Computed values

LaNi2SnP in No. 129 by r²SCAN => volume per atom 18 Å^3/atom
Cs2LaPu3O12 in C2/m by r2SCAN shifted to the HSE06 gap => refractive index at 589 nm for light polarized at 28° to a 2.13, n_b(589 nm) 2.16, n (λ = 589 nm, E at 62° to c) 2.26
Sr6Mg7 in No. 166 by r²SCAN => ε″ (interband, 0.5 eV) 99, ε″ (interband, 0.75 eV) 40, ε″ (interband, 1 eV) 25, ε″ (interband, 1.25 eV) 17, ε″ (interband, 1.5 eV) 12, ε″ (interband, 2 eV) 5.5
K2Yb2BiAs in P4mm by r2SCAN+rVV10 => m_e* 0.74 mₑ